Task: estimate the PBEsol result for a neutral Al-on-Sb antisite in In3AlN3Sb [Pmm2] (32-atom cell).
Answer: mean outward shift of the defect site's first shell of neighbours -0.084 Å and largest shift of a host atom 0.476 Å

Q: What does PBEsol give for neutral V_Ru in CsCl-type ruthenium aluminide (32-atom simulation cell)?
A: The mean outward shift of the defect site's first shell of neighbours is 0.005 Å and the largest shift of a host atom is 0.011 Å.

Q: What does PBE give for a neutral Ba vacancy (site 1 of 2) in Ba2Sr2MoRuO8 [Amm2] (28-atom cell)?
A: The mean outward shift of the defect site's first shell of neighbours is 0.057 Å and the largest shift of a host atom is 0.184 Å.

Q: What does r²SCAN give for neutral Pt_Te in 1T-platinum ditelluride (27-atom simulation cell)?
A: The mean outward shift of the defect site's first shell of neighbours is -0.171 Å and the largest shift of a host atom is 0.429 Å.

Q: What does PBE give for neutral V_P (next to 4 Al) in ordered Ga0.2Al0.8P [I-4] (30-atom simulation cell)?
A: The mean outward shift of the defect site's first shell of neighbours is -0.219 Å and the largest shift of a host atom is 0.272 Å.

Q: What does PBEsol give for neutral V_Nb in NbTiCN [R3m] (28-atom simulation cell)?
A: The mean outward shift of the defect site's first shell of neighbours is 0.036 Å and the largest shift of a host atom is 0.130 Å.

Q: What does PBE give for neutral V_Zn (site 2 of 3) in ordered Mg0.2Hg0.2Zn0.6S [Cm] (30-atom simulation cell)?
A: The mean outward shift of the defect site's first shell of neighbours is 0.074 Å and the largest shift of a host atom is 0.130 Å.

Task: estimate the PBEsol result for neutral V_Zn in ordered Mg0.5Zn0.5O [P3m1] ((0001)-oriented, in-plane biaxial strain of -4.5%, supercell size 36 atoms).
Answer: mean outward shift of the defect site's first shell of neighbours 0.179 Å and largest shift of a host atom 0.369 Å